[r2SCAN+rVV10] non-crystalline silicon aluminum boron magnesium oxide (Al/(Si+Al+B+Mg) = 0.28, B/(Si+Al+B+Mg) = 0.2, Mg/(Si+Al+B+Mg) = 0.17) (remark: a learned potential made the glass; this method failed its lab check; its conductivities tend to be low): κ at 300 K in the Allen-Feldman model = 0.923 W m-1 K-1, Dth at 300 K = 0.456 mm²/s
[r2SCAN+rVV10] amorphous Ge23Sb18Se41Te18 (remark: a learned potential made the glass; this method failed its lab check; its conductivities tend to be low): κ at 300 K in the Allen-Feldman model = 0.155 W m-1 K-1, Dth at 300 K = 0.120 mm²/s
[r2SCAN+rVV10] non-crystalline titanium yttrium oxide (Ti₀.₈₈Y₀.₁₂O₁.₉₄) (remark: a learned potential made the glass; this method failed its lab check; its conductivities tend to be low): κ at 300 K in the Allen-Feldman model = 1.18 W m-1 K-1, Dth at 300 K = 0.444 mm²/s
[r2SCAN+rVV10] non-crystalline Se-Sb-Ag (25 at.% Sb and 7 at.% Ag, balance Se) (remark: a learned potential made the glass; this method failed its lab check; its conductivities tend to be low): κ at 300 K in the Allen-Feldman model = 0.170 W m-1 K-1, Dth at 300 K = 0.123 mm²/s
[r2SCAN+rVV10] non-crystalline indium gallium zinc tin oxide (Ga/(In+Ga+Zn+Sn) = 0.18, Zn/(In+Ga+Zn+Sn) = 0.15, Sn/(In+Ga+Zn+Sn) = 0.14) (remark: a learned potential made the glass; this method failed its lab check; its conductivities tend to be low): κ at 300 K in the Allen-Feldman model = 0.815 W m-1 K-1, Dth at 300 K = 0.320 mm²/s
[r2SCAN+rVV10] non-crystalline Se-Sb (23 at.% Sb, balance Se) (remark: a learned potential made the glass; this method failed its lab check; its conductivities tend to be low): κ at 300 K in the Allen-Feldman model = 0.149 W m-1 K-1, Dth at 300 K = 0.113 mm²/s
[r2SCAN+rVV10] non-crystalline silicon magnesium oxide (Si₀.₉₅Mg₀.₀₅O₁.₉₅) (remark: a learned potential made the glass; this method failed its lab check; its conductivities tend to be low): κ at 300 K in the Allen-Feldman model = 0.964 W m-1 K-1, Dth at 300 K = 0.581 mm²/s
[r2SCAN+rVV10] non-crystalline Ge-Se-As (35 at.% Se and 30 at.% As, balance Ge) (remark: a learned potential made the glass; this method failed its lab check; its conductivities tend to be low): κ at 300 K in the Allen-Feldman model = 0.186 W m-1 K-1, Dth at 300 K = 0.127 mm²/s